First-principles data

Compound; Theory; Remark; Penetration barrier through the sheet from the most stable site [eV]
Ta adatom on a free-standing 1H-NbS2 monolayer with a V_S2 column vacancy (top and bottom S of the same column missing); RPBE on rev-vdW-DF2 geometries; not checked against measurements; 1.56
one W atom on free-standing pristine monolayer 1H-WSe2, at 6% biaxial tension; r²SCAN+rVV10; not checked against measurements; 3.09
one Sc atom on free-standing monolayer 1H-WSe2 with one W vacancy; rev-vdW-DF2 on r²SCAN+rVV10 geometries; "not checked against measurements; leaving the opening costs more"; 4.51
Co/GaSe monolayer with one upper-face Se monovacancy (one Co atom, no substrate); RPBE on r²SCAN+rVV10 geometries; "not checked against measurements; leaving the opening costs more"; 2.59
isolated Mo atom on defective free-standing ML 1T-SnS2 (one V_S, upper S sublayer); RPBE on r²SCAN+rVV10 geometries; "not checked against measurements; the highest hop lies on one face, not in the crossing"; 2.95
one tungsten atom on an unsupported 1T-PtS2 monolayer with two sulfur vacancies, one on each side, at the closest possible distance; r²SCAN+rVV10; "not checked against measurements; the empty opening is metastable; a lower state that displaces an atom of the sheet isn't counted"; 0.43
one Ir atom on free-standing pristine monolayer MoS2 in the 1H phase, under 6% biaxial tension; HSE06+rVV10 on r²SCAN+rVV10 geometries; not checked against measurements; 1.68
one molybdenum atom on an unsupported 1T-ZrS2 monolayer with two sulfur vacancies, one on each side, at the closest possible distance; r²SCAN+rVV10; "not checked against measurements; may not be converged; the empty opening is metastable; assumes that the spin changes freely"; 1.35